Calculated properties

compound  symmetry  method  result
Zr2TiRh2In3  Amm2  r2SCAN  In 5s orbital occupancy per atom 1.1; mean energy of the filled indium 5s states measured from the Fermi level -6.14 eV; In 5p orbital occupancy per atom 2.3; mean energy of the filled indium 5p states measured from the Fermi level -2.97 eV
Rb3Pu3SnSe8  #166  r2SCAN+rVV10  on-site magnetic moment m_Pu 4.74 μ_B; on-site magnetic moment m_Sn 0.03 μ_B